Compound  Symmetry  Method  Absorption of a small sphere in water (400 to 700 nm) [μm²/μm³]  Absorption of a small sphere in water (700 to 1350 nm) [μm²/μm³]
Mg3Rh2CuIn3  P-62m  r²SCAN  20  3.4
D03 trimanganese silicide  -  r²SCAN  6.7  5.9
Mn3Ni5  Cmmm  r²SCAN  9.3  3.3
TiTaSe  P4/nmm  r2SCAN+rVV10  13  6.9
Rh5Be6Zn  Immm  r²SCAN  15  6.6
LaCuSi  P-6m2  r²SCAN  17  6.6
LuNi4As2  P4_2/mnm  r²SCAN  20  6.6
Pd6Cu5P  Immm  r²SCAN  20  4.5
Ca6Mg5Sn  Cmmm  r²SCAN  29  7.4
IrPd3Pt12  P4/mmm  r²SCAN  10  1.8
WCr2Al  Fm-3m  r²SCAN  5.3  3.2
AgAuSb4  P2_1/c  r2SCAN+rVV10  10  3.5